{"formula": "Ru(PF₃) adsorbed on CO-precovered Ru(0001) with 5.9 CO per nm²", "case": "in-plane cell area 1.02 nm²", "xc": "rev-vdW-DF2", "remark": "a bond is so stretched that an adsorbate may be little more than its pieces; a ligand is bound by another atom than usual", "shortest bond from adsorbate P to surface Ru [Å]": 2.20}